{"compound": "orthorhombic Ta2O5", "space_group": "Cmmm", "system": "(010) slab, 6.6 Å thick film", "method": "DFT-PBE", "ionization energy [eV]": 5.61}
{"compound": "Ga2AlAsSb2", "space_group": "P3m1", "system": "(11-20) surface, 4.2 Å film", "method": "DFT (LDA)", "ionization energy [eV]": 5.30}
{"compound": "diamond (C)", "system": "(111) slab, 4.1 Å thick hydrogen-passivated film", "method": "PBE+D3(BJ)", "ionization energy [eV]": 4.13}
{"compound": "TiCrCl6", "system": "two-dimensional crystal", "method": "DFT-PBEsol", "ionization energy [eV]": 5.17}